Task: estimate the Stillinger-Weber (force field) result for monoclinic Cd₅Se₆Zn (C2, #5).
Answer: energy of mixing ΔE_mix (reference states: ZnSe and CdSe, both in space group P6222) 5.849 meV per atom

Task: estimate the DFT (r2SCAN) result for orthorhombic CdSe₃Zn₂ (I2₁2₁2₁, #24).
Answer: energy of mixing ΔE_mix (reference states: ZnSe and CdSe, both in space group P6222) 13.84 meV per atom